Simulation summary

Task: estimate the GGA-PBEsol result for a Ga_Y⁰ center (14-fold site) in Y₄Ag₂InGa [R3̄m] (pure-element reservoirs, 32-atom supercell).
Answer: formation energy E_f 0.84 eV

Task: estimate the GGA-PBEsol result for Ca₂AuO₂Cl [R3̄m].
Answer: V/N 18.5 Å³ per atom